First-principles data

At the DFT-HSE06 level, a neutral O vacancy (V_O) (site 3 of 7) in LiBi₄Nb₃O₁₄ in C2/c, No. 15 (44-atom host supercell, chemical potentials taken from the elemental phases) shows a defect formation energy of 4.3 eV.